Calculated properties

[r2SCAN] tetragonal Mg2 Sn1 Sr1 Zn1 (space group I4mm): electrons per atom (filled shells, Zn 3d) = 10, band centre from the Fermi level (filled shells, Zn 3d) = -7.25 eV, electrons per atom (filled shells, Sn 5s) = 1.7, band centre from the Fermi level (filled shells, Sn 5s) = -7.21 eV, electrons per atom (filled shells, Sn 5p) = 4.4, band centre from the Fermi level (filled shells, Sn 5p) = -1.83 eV
[r2SCAN] orthorhombic Co2 Pa1 Zr1 (space group Amm2): electrons per atom (filled shells, Co 3d) = 7.8, band centre from the Fermi level (filled shells, Co 3d) = -2.03 eV